According to DFT (PBEsol), the (100) facet of BaRu<sub>2</sub>Ge<sub>2</sub> in Fddd, no. 70 (6.3 Å thin film) has a surface formation energy of 1.42 J m-2.

At the r²SCAN+SOC level, Zr8NbMoGa6 in I-42m shows a heat of formation of -0.56 eV per atom.

At the DFT (PBEsol) level, gallium substituting for germanium (GaGe) in Pd<sub>7</sub>AlGe<sub>2</sub> in I4/mmm, no. 139 (substituted fraction x = 1/6) shows a substitution energy E<sub>sub</sub> of -0.07 eV.

According to HSE12s, Sc<sub>3</sub>GaCN in P-3m1, no. 164 has a density of states within about 0.4 eV of the Fermi energy of 0.421 states/eV per atom.

According to HSE06+D3(BJ), Mo3TeSSe4 in Cm has a calculated band gap of 1.36 eV.

According to HSE06 hybrid DFT, In<sub>4</sub>Al<sub>3</sub>N<sub>7</sub> in I-4m2, no. 119 has a calculated width of the largest electronic gap close to E<sub>F</sub> of 1.859 eV and a calculated energy gap between occupied and unoccupied states of 1.859 eV.

At the HSE06 hybrid DFT level, the neutral oxygen vacancy (VO) (4-fold site) in LiSc<sub>2</sub>TaO<sub>6</sub> in R3, no. 146 (70-atom supercell) shows an average outward displacement of the defect's nearest neighbors of 0.095 angstrom and a largest displacement of a host atom of 0.384 angstrom.

According to DFT (PBEsol), a neutral O interstitial in Nb4Pt5Ge5 in P1 (28-atom cell, from the pure elements) (remark: doubtful: it relaxed to a cell whose proportions differ from the given one's by over 8%) has a formation energy E<sub>f</sub> of -1.43 eV.

According to rev-vdW-DF2, NbW<sub>3</sub>S<sub>6</sub>Se<sub>2</sub> in P-6m2, no. 187 has a density of states within about 0.4 eV of the Fermi energy of 0.230 states/eV per atom.

According to DFT-LDA, a (0001) film of CaAu3Zn3 (about 10 Å thick (on the ordered crystal's own axes)) has a workfunction of 3.66 eV.

According to HSE06 hybrid DFT, the (001) surface of ZrTa8Nb2 in C2/m (21.4 Å film) has a workfunction of 3.77 eV.

At the r²SCAN+D3(BJ)-ATM+SOC level, barium substituting for strontium (BaSr) (9-fold site) in strontium digermanide (SrGe<sub>2</sub>) in Pnma, no. 62 (substituted fraction x = 1/8) shows a calculated width of the largest electronic gap close to E<sub>F</sub> of 0.622 eV and a calculated energy gap between occupied and unoccupied states of 0.622 eV.

At the r²SCAN+D3(BJ)-ATM+SOC level, the (010) facet of Cd<sub>3</sub>S<sub>2</sub>Te in Imm2, no. 44 (19.3 Å thin film) (remark: doubtful: it includes the strain energy of another functional's geometry) shows a surface formation energy of 0.55 J m-2.

At the r²SCAN+D3(BJ)-ATM level, the (11-20) facet of potassium hexafluoroarsenate (KAsF<sub>6</sub>) in R-3m, no. 166 (7.5 Å thin film) shows a surface formation energy of 0.17 J m-2.

At the DFT-LDA level, the neutral nitrogen vacancy (VN) in Zr<sub>2</sub>N<sub>2</sub>Te in P-3m1, no. 164 (supercell size: 30 atoms, reference: pure elements) (remark: doubtful: it includes the strain energy of another functional's geometry) shows a formation energy E<sub>f</sub> of 3.62 eV.

At the HSE06 hybrid DFT level, the (010) facet of La<sub>2</sub>Ni<sub>2</sub>Ga in C2/c, no. 15 (11.0 Å thin film) shows a workfunction of 2.95 eV.